Computed values

## RaCr2Bi2 (I4/mmm, #139), P = 1 GPa
HSE06 results
magnetic moment per atom: 0.00 μ_B/atom